- amorphous InGaZnO4 (cooled at 270 K/ps), In atom (neighbours O at 2.10, 2.16, 2.22, 2.23, 2.24 and 2.27 Å; nearest metal Zn at 3.09 Å; 5.0 Å from the defect) at an O vacancy (charge +1; the missing O was bonded to 2 In, 1 Ga and 1 Zn; nearest metals Ga at 1.9 Å, Zn at 2.0 Å, In at 2.2 Å, In at 2.3 Å and In at 3.7 Å): HSE06 on r2SCAN geometries (remark: not checked against measurements; a learned potential made the glass; it may ionize in a larger cell; this method's Ga and In couplings were 30 to 70% too small in two measured radicals; the isotropic part lacks core polarization; this form is never the stable one in HSE06) isotropic ¹¹⁵In hyperfine coupling 246 MHz, principal ¹¹⁵In hyperfine value (smallest in size) 242 MHz, principal ¹¹⁵In hyperfine value (middle in size) 243 MHz, principal ¹¹⁵In hyperfine value (largest in size) 254 MHz